We ran binary-encounter-Bethe (BEB) theory on Hartree-Fock orbitals with an ωB97M-V threshold on gaseous Ru(allyl)Br (name: (allyl)bromoruthenium) (remark: not checked against measurements; Hartree-Fock's electronic state may differ from DFT's) and found that its kiz (Maxwellian, Te = 2 eV) is 6.6e-16 m³/s, its kiz (Maxwellian, Te = 3 eV) is 4.6e-15 m³/s, its kiz (Maxwellian, Te = 5 eV) is 2.6e-14 m³/s and its kiz (Maxwellian, Te = 10 eV) is 1.2e-13 m³/s. We ran binary-encounter-Bethe (BEB) theory on Hartree-Fock orbitals with an ωB97M-V threshold on gaseous SnH2Me (name: dihydrido(methyl)tin) (remark: not checked against measurements) and found that its kiz (Maxwellian, Te = 2 eV) is 5.2e-16 m³/s, its kiz (Maxwellian, Te = 3 eV) is 3.1e-15 m³/s, its kiz (Maxwellian, Te = 5 eV) is 1.6e-14 m³/s and its kiz (Maxwellian, Te = 10 eV) is 7e-14 m³/s. When gaseous SiEt4 (name: tetraethylsilane) is calculated with binary-encounter-Bethe (BEB) theory on Hartree-Fock orbitals with an ωB97M-V threshold (remark: not checked against measurements), the kiz (Maxwellian, Te = 2 eV) is 5.9e-16 m³/s, the kiz (Maxwellian, Te = 3 eV) is 4.9e-15 m³/s, the kiz (Maxwellian, Te = 5 eV) is 3.3e-14 m³/s and the kiz (Maxwellian, Te = 10 eV) is 1.8e-13 m³/s. We ran binary-encounter-Bethe (BEB) theory on Hartree-Fock orbitals with an ωB97M-V threshold on gaseous MgCl(NHtBu) (name: (tert-butylamido)chloromagnesium) (remark: not checked against measurements) and found that its kiz (Maxwellian, Te = 2 eV) is 5.6e-16 m³/s, its kiz (Maxwellian, Te = 3 eV) is 4e-15 m³/s, its kiz (Maxwellian, Te = 5 eV) is 2.5e-14 m³/s and its kiz (Maxwellian, Te = 10 eV) is 1.3e-13 m³/s. We ran binary-encounter-Bethe (BEB) theory on Hartree-Fock orbitals with an ωB97M-V threshold on gaseous W(NtBu)2(NMe2)2 (name: bis(tert-butylimido)bis(dimethylamido)tungsten (BTBMW)) (remark: not checked against measurements; Hartree-Fock's electronic state may differ from DFT's) and found that its kiz (Maxwellian, Te = 2 eV) is 1.3e-15 m³/s, its kiz (Maxwellian, Te = 3 eV) is 8.9e-15 m³/s, its kiz (Maxwellian, Te = 5 eV) is 5.6e-14 m³/s and its kiz (Maxwellian, Te = 10 eV) is 3e-13 m³/s. We ran binary-encounter-Bethe (BEB) theory on Hartree-Fock orbitals with an ωB97M-V threshold on gaseous Co(EtCp) (name: (ethylcyclopentadienyl)cobalt) (remark: not checked against measurements; Hartree-Fock's electronic state may differ from DFT's) and found that its kiz (Maxwellian, Te = 2 eV) is 1.5e-15 m³/s, its kiz (Maxwellian, Te = 3 eV) is 7.1e-15 m³/s, its kiz (Maxwellian, Te = 5 eV) is 3.2e-14 m³/s and its kiz (Maxwellian, Te = 10 eV) is 1.4e-13 m³/s. When gaseous ReI2 (name: rhenium diiodide) is calculated with binary-encounter-Bethe (BEB) theory on Hartree-Fock orbitals with an ωB97M-V threshold (remark: not checked against measurements; Hartree-Fock's electronic state may differ from DFT's), the kiz (Maxwellian, Te = 2 eV) is 8.7e-16 m³/s, the kiz (Maxwellian, Te = 3 eV) is 6e-15 m³/s, the kiz (Maxwellian, Te = 5 eV) is 3.3e-14 m³/s and the kiz (Maxwellian, Te = 10 eV) is 1.4e-13 m³/s. When gaseous BiPh3 (name: triphenylbismuth) is calculated with binary-encounter-Bethe (BEB) theory on Hartree-Fock orbitals with an ωB97M-V threshold (remark: not checked against measurements), the kiz (Maxwellian, Te = 2 eV) is 2e-15 m³/s, the kiz (Maxwellian, Te = 3 eV) is 1.3e-14 m³/s, the kiz (Maxwellian, Te = 5 eV) is 6.9e-14 m³/s and the kiz (Maxwellian, Te = 10 eV) is 3.2e-13 m³/s. When gaseous [CuH]2 (name: copper monohydride dimer) is calculated with binary-encounter-Bethe (BEB) theory on Hartree-Fock orbitals with an ωB97M-V threshold (remark: not checked against measurements; its ionization threshold is unsure; Hartree-Fock's electronic state may differ from DFT's), the kiz (Maxwellian, Te = 2 eV) is 3.8e-16 m³/s, the kiz (Maxwellian, Te = 3 eV) is 2.3e-15 m³/s, the kiz (Maxwellian, Te = 5 eV) is 1.2e-14 m³/s and the kiz (Maxwellian, Te = 10 eV) is 5.2e-14 m³/s. When gaseous MoOCl(NEt2) (name: chloro(diethylamido)oxomolybdenum) is calculated with binary-encounter-Bethe (BEB) theory on Hartree-Fock orbitals with an ωB97M-V threshold (remark: not checked against measurements; its ionization threshold is unsure; Hartree-Fock's electronic state may differ from DFT's; a ground state's spin is unsure), the kiz (Maxwellian, Te = 2 eV) is 4.2e-16 m³/s, the kiz (Maxwellian, Te = 3 eV) is 3.4e-15 m³/s, the kiz (Maxwellian, Te = 5 eV) is 2.3e-14 m³/s and the kiz (Maxwellian, Te = 10 eV) is 1.3e-13 m³/s. We ran binary-encounter-Bethe (BEB) theory on Hartree-Fock orbitals with an ωB97M-V threshold on gaseous SiH3(hmds) (name: (bis(trimethylsilyl)amino)silane) (remark: not checked against measurements) and found that its kiz (Maxwellian, Te = 2 eV) is 5.2e-16 m³/s, its kiz (Maxwellian, Te = 3 eV) is 4.7e-15 m³/s, its kiz (Maxwellian, Te = 5 eV) is 3.4e-14 m³/s and its kiz (Maxwellian, Te = 10 eV) is 1.9e-13 m³/s. When gaseous AlCl(OSiH3) (name: chloro(siloxo)aluminium) is calculated with binary-encounter-Bethe (BEB) theory on Hartree-Fock orbitals with an ωB97M-V threshold (remark: not checked against measurements), the kiz (Maxwellian, Te = 2 eV) is 3.5e-16 m³/s, the kiz (Maxwellian, Te = 3 eV) is 2.6e-15 m³/s, the kiz (Maxwellian, Te = 5 eV) is 1.6e-14 m³/s and the kiz (Maxwellian, Te = 10 eV) is 8.1e-14 m³/s.